Calculations on B_As in Al₃InAs₄ [P-43m] (an ordered alloy) with DFT-r2SCAN yield a nearest-neighbour B–Al distance, charge state -1 of 2.13 Å and a displacement of B from the lattice site in charge state -1 of 0.09 Å.